Computed values

Formula & System & Method & Remark & Result \\
\hline
gas-phase abstraction Rh(Me-amd)(CO)2 + H → Rh(CH3NC(CH2)NCH3)(CO)2 + H2 & Me-amd: N,N'-dimethylacetamidinate & ωB97M-V//ωB97X-D3(BJ) & this method missed its lab check on transition metals' reaction enthalpies & molar reaction enthalpy Δ$_r$H at T = 298 K -26.7 kJ/mol; Gibbs free energy of reaction at 100 °C and 1 bar -30.2 kJ/mol; Gibbs free energy of reaction at 200 °C and 1 bar -31.8 kJ/mol; Gibbs free energy of reaction at 300 °C and 1 bar -33.6 kJ/mol; Gibbs free energy of reaction at 400 °C and 1 bar -35.5 kJ/mol \\
the gas-phase reaction CH3C(O)OH + cyclo[NHSiH2NHSiH2] → CH3C(O)OSiH2NHSiH2NH2 & second reactant: a molecular model of a silazane ring of two Si; surface modeled: silicon nitride & ωB97M-V//ωB97X-D3(BJ) & not checked against measurements; a structure keeps a stray imaginary mode & molar reaction enthalpy Δ$_r$H at T = 298 K -141.1 kJ/mol; Gibbs free energy of reaction at 100 °C and 1 bar -85.4 kJ/mol; Gibbs free energy of reaction at 200 °C and 1 bar -69.9 kJ/mol; Gibbs free energy of reaction at 300 °C and 1 bar -54.6 kJ/mol; Gibbs free energy of reaction at 400 °C and 1 bar -39.4 kJ/mol \\
gas-phase reaction CoCp(CO)2 → Co(CO)2 + Cp & - & ωB97M-V//PBE0-D3(BJ) & not checked against measurements; unsure, as CCSD(T) disagrees & enthalpy change for the reaction at 298 K 325.6 kJ/mol \\
gas-phase reaction Si(CH3)2(N(CH3)2)2 + SiCl(OSiH3)3 → SiCl(CH3)2(N(CH3)2) + Si(OSiH3)3(N(CH3)2) & second reactant: a molecular model of a chloride; surface modeled: silica & PW6B95-D3(BJ)//ωB97X-D3(BJ) & not checked against measurements & molar reaction enthalpy Δ$_r$H at T = 298 K -27.1 kJ/mol \\
silylation channel of the gas-phase MoOF$_4$ + SiH$_4$ reaction leading to MoO(SiH$_3$)F$_3$ + HF & - & CCSD(T)//ωB97X-D3(BJ) & not checked against measurements & molar reaction enthalpy Δ$_r$H at T = 298 K 84.1 kJ/mol \\
gas-phase reaction Ti(NMe2)3(O2CH) → TiH(NMe2)3 + CO2 & - & ωB97M-V//PBE0-D3(BJ) & not checked against measurements & ΔH(298 K) of reaction 153.3 kJ/mol; reaction Gibbs energy, Δ$_r$G, at T = 298 K and p = 1 bar 110 kJ/mol; reaction Gibbs energy, Δ$_r$G, at T = 500 K and p = 1 bar 79 kJ/mol; reaction Gibbs energy, Δ$_r$G, at T = 700 K and p = 1 bar 48 kJ/mol \\
gas-phase reaction Ir(acac)(chd) + NH3 → Ir(NH2)(chd) + Hacac & acac: acetylacetonato, chd: 1,3-cyclohexadiene & PBE0-D3(BJ) & not checked against measurements & ΔH(298 K) of reaction 94.5 kJ/mol; entropy of reaction, ΔS$_{rxn}$ (T = 298 K, P = 1 bar) 51 J/(mol K) \\
gas-phase reaction Nb(NtBu)H(NEt2)2 → Nb(NtBu)(NEt2) + HNEt2 & - & r2SCAN-D4//PBE0-D3(BJ) & not checked against measurements; a ground state's spin is unsure & ΔH(298 K) of reaction 297.8 kJ/mol \\
the gas-phase reaction Ru(MeCp)(dmpd) + H2 → Ru(MeCp)H + Hdmpd & dmpd: 2,4-dimethylpentadienyl & PBE0-D3(BJ) & not checked against measurements & ΔH(298 K) of reaction 272.2 kJ/mol; entropy of reaction, ΔS$_{rxn}$ (T = 298 K, P = 1 bar) 110 J/(mol K) \\
homogeneous gas reaction in which MoF$_6$ and Zn(C$_2$H$_5$)$_2$ swap ligands to yield Mo(C$_2$H$_5$)F$_5$ and Zn(C$_2$H$_5$)F & - & r2SCAN-D4//ωB97X-D3(BJ) & not checked against measurements & molar reaction enthalpy Δ$_r$H at T = 298 K 2.9 kJ/mol \\
gas-phase protolysis Cu(Me-amd) + HCOOH → Cu(HCOO) + HMe-amd & HMe-amd: N,N'-dimethylacetamidine, Me-amd: N,N'-dimethylacetamidinate & ωB97M-V//ωB97X-D3(BJ) & this method missed its lab check on transition metals' reaction enthalpies & molar reaction enthalpy Δ$_r$H at T = 298 K -36.3 kJ/mol; Gibbs free energy of reaction at 100 °C and 1 bar -37.7 kJ/mol; Gibbs free energy of reaction at 200 °C and 1 bar -38.5 kJ/mol; Gibbs free energy of reaction at 300 °C and 1 bar -39.3 kJ/mol; Gibbs free energy of reaction at 400 °C and 1 bar -40.2 kJ/mol \\
the gas-phase reaction Mo(N(CH3)2)4 → Mo(CH3NCH2)(N(CH3)2)2 + HN(CH3)2 & - & ωB97M(2)//PBE0-D3(BJ) & not checked against measurements & enthalpy change for the reaction at 298 K 170.4 kJ/mol \\
gas-phase reaction OCHCHCO → CHCHO + CO & - & CCSD(T)//PBE0-D3(BJ) & not checked against measurements; a species has a lower, rearranged form & enthalpy change for the reaction at 298 K 307.4 kJ/mol \\
gas-phase reaction Hf(OiPr)4 + H2O → Hf(OH)(OiPr)3 + iPrOH & - & ωB97M(2)//PBE0-D3(BJ) & not checked against measurements & ΔH(298 K) of reaction 14.0 kJ/mol \\
gas-phase reaction Al(C2H5)2(hfac) → AlH(C2H5)(hfac) + C2H4 & hfac: hexafluoroacetylacetonate & optB88-vdW//PBE0-D3(BJ) & not checked against measurements & enthalpy change for the reaction at 298 K 116.0 kJ/mol \\
gas-phase reaction AlH2(dmap) → AlH2 + dmap & dmap: 1-dimethylamino-2-propoxide & r2SCAN-D4//PBE0-D3(BJ) & not checked against measurements & enthalpy change for the reaction at 298 K 531.7 kJ/mol \\
gas-phase reaction Sn(NEtMe)4 + NH3 → Sn(NH2)(NEtMe)3 + HNEtMe & - & PBE0-D3(BJ) & not checked against measurements & ΔH(298 K) of reaction -1.9 kJ/mol; entropy of reaction, ΔS$_{rxn}$ (T = 298 K, P = 1 bar) 38 J/(mol K) \\
homogeneous gas reaction in which ZrF$_4$ and AlI$_3$ swap ligands to yield ZrF$_3$I and AlFI$_2$ & - & PW6B95-D3(BJ)//ωB97X-D3(BJ) & not checked against measurements & molar reaction enthalpy Δ$_r$H at T = 298 K 6.3 kJ/mol \\
gas-phase reaction CH3N(CH3)CCH → CH3NCCH + CH3 & - & r2SCAN-D4//PBE0-D3(BJ) & - & enthalpy change for the reaction at 298 K 231.6 kJ/mol \\
gas-phase reaction CH3CH2SH + cyclo[CH2SiH2CH2SiH2] → CH3CH2SSiH2CH2SiH2CH3 & second reactant: a molecular model of a carbosilane ring of two Si; surface modeled: a low-k organosilicate & PW6B95-D3(BJ)//ωB97X-D3(BJ) & not checked against measurements & molar reaction enthalpy Δ$_r$H at T = 298 K -135.1 kJ/mol \\
gas-phase oxidative addition Ir(EtCp) + H2 → IrH2(EtCp) & - & PW6B95-D3(BJ)//ωB97X-D3(BJ) & the same calculation in ωB97M-V missed its lab check on transition metals' reaction enthalpies; strong spin-orbit coupling is left out & molar reaction enthalpy Δ$_r$H at T = 298 K -257.4 kJ/mol \\
gas-phase reaction SiCl3OCH(CH2N(CH3)2)(CH3) → CH3N(CH3)CH2CHCH2 + SiCl3OH & - & ωB97M-V//PBE0-D3(BJ) & not checked against measurements & enthalpy change for the reaction at 298 K 79.8 kJ/mol \\
gas-phase reaction SeH(NEtMe) → SeH(NHMe) + C2H4 & - & PBE0-D3(BJ) & not checked against measurements & ΔH(298 K) of reaction 98.4 kJ/mol; entropy of reaction, ΔS$_{rxn}$ (T = 298 K, P = 1 bar) 163 J/(mol K) \\
gas-phase reaction Al(CH3CH(CH3)O)(CH3)2 + HOSiH2OSiH2OH → Al(OSiH2OSiH2OH)(CH3)2 + CH3CH(CH3)OH & second reactant: a molecular model of a pair of neighbouring silanols; surface modeled: silica & PBE0-D3(BJ)//ωB97X-D3(BJ) & not checked against measurements; the new group bends back onto the metal, which a surface may not allow & molar reaction enthalpy Δ$_r$H at T = 298 K -81.3 kJ/mol \\
gas-phase reaction ZrBr4 → ZrBr3 + Br & - & ωB97M(2)//PBE0-D3(BJ) & not checked against measurements & enthalpy change for the reaction at 298 K 406.5 kJ/mol \\
gas-phase reaction Al(hfac)Cl2 → Al(CF3C(O)CHCO)Cl2 + CF3 & hfac: hexafluoroacetylacetonate & CCSD(T)//PBE0-D3(BJ) & not checked against measurements & enthalpy change for the reaction at 298 K 394.8 kJ/mol \\
gas-phase reaction Si(nBu)(OMe)3 → SiH(OMe)3 + C4H8 & C4H8: 1-butene & PBE0-D3(BJ) & not checked against measurements & ΔH(298 K) of reaction 139.2 kJ/mol; entropy of reaction, ΔS$_{rxn}$ (T = 298 K, P = 1 bar) 180 J/(mol K) \\
gas-phase reaction RuBr3 + H2 → RuHBr2 + HBr & - & r2SCAN-D4//PBE0-D3(BJ) & not checked against measurements & ΔH(298 K) of reaction 53.9 kJ/mol \\
homogeneous gas reaction CuCl + SiF$_2$ → Cu(SiClF$_2$) (bond insertion) & - & PW6B95-D3(BJ)//ωB97X-D3(BJ) & the same calculation in ωB97M-V missed its lab check on transition metals' reaction enthalpies & molar reaction enthalpy Δ$_r$H at T = 298 K -178.1 kJ/mol \\
gas-phase reaction ZrCl3 → ZrCl2 + Cl & - & rev-vdW-DF2//PBE0-D3(BJ) & not checked against measurements; a ground state's spin is unsure & enthalpy change for the reaction at 298 K 517.7 kJ/mol \\
gas-phase reaction CH3N(CH3)CH2C(CH3)O → CH3N(CH2)CH3 + CH3CO & - & ωB97M-V//PBE0-D3(BJ) & not checked against measurements & enthalpy change for the reaction at 298 K 308.6 kJ/mol \\
gas-phase reaction Al(N(CH3)2)2Br → Al(N(CH3)2)(CH3N)Br + CH3 & - & optB88-vdW//PBE0-D3(BJ) & not checked against measurements & enthalpy change for the reaction at 298 K 347.2 kJ/mol \\